First-principles data

C1 O2 (space group P4<sub>2</sub>/mnm) by DFT (r2SCAN) → high-frequency dielectric constant ε<sub>∞</sub> (r2SCAN) 2.03